Calculated properties

PBE+U run on CsRbMnO2 (space group P2_12_12_1) finished: heat of formation = -1.51 eV per atom
r2SCAN+rVV10 run on Li2SbVO6 (space group R-3) finished: heat of formation = -2.18 eV per atom
DFT-PBE run on Er3Mn4As4 (space group Pmmm) finished: heat of formation = -0.58 eV per atom
DFT-PBEsol run on SbIn3O6 (space group R3) finished: heat of formation = -1.52 eV per atom
MACE-MPA-0 (machine-learned potential) run on Na2TaNbO6 (space group Amm2) finished: heat of formation = -2.68 eV per atom
PBE+D3(BJ) run on HgCdZnTe3 (space group P3m1) finished: heat of formation = -0.26 eV per atom
DFT-r2SCAN run on Ti2CSe2 (space group I4/mmm) (remark: doubtful: it includes the strain energy of another functional's geometry) finished: heat of formation = -0.84 eV per atom
DFT-r2SCAN run on Sc4Ga3N7 (space group C2/m) finished: heat of formation = -1.30 eV per atom
PET-OMAD-S+D3(BJ) (machine-learned potential) run on Cu2In2S3Se (space group C2) finished: heat of formation = -0.49 eV per atom
PET-OMat-S (machine-learned potential) run on Ti4FeS8 (space group F-43m) finished: heat of formation = -1.18 eV per atom
DFT-PBEsol run on Ge3Sn (space group P2/m) (remark: doubtful: it includes the strain energy of another functional's geometry) finished: heat of formation = 0.07 eV per atom
PET-OMAD-S (machine-learned potential) run on W2CSi (space group R-3m) finished: heat of formation = 0.01 eV per atom
DFT-r2SCAN run on In4SbP3 (space group P-43m) finished: heat of formation = -0.29 eV per atom
rVV10 run on GeBiSb3Te7 (space group P3m1) finished: heat of formation = -0.14 eV per atom
PBE+D3(BJ) run on ZnAl2SnO6 (space group P-3m1) finished: heat of formation = -2.16 eV per atom
MACE-MPA-0 (machine-learned potential) run on NbCo6Ge6 (space group P6/mmm) finished: heat of formation = -0.22 eV per atom